We ran hybrid DFT (HSE06) on Pb2ZrTiO6 (P4/mmm) (at 9 GPa) and found that its calculated band gap is 2.8 eV.